Computed values

1. Rh₆MgGe₃P [P6̄m2]: derived from VASP (r2SCAN) and from the RPA on formation and cohesion (on r2SCAN's orbitals) disagreement between the RPA's formation energy and the functional's 0.039 eV per atom
2. α-germanium(II) telluride [R3m]: G0W0 from r2SCAN (with r2SCAN's spin-orbit coupling added) calculated least direct gap by G0W0 with spin-orbit coupling 0.92 eV, calculated excess of the least direct gap over the band gap by G0W0 with spin-orbit coupling 0.29 eV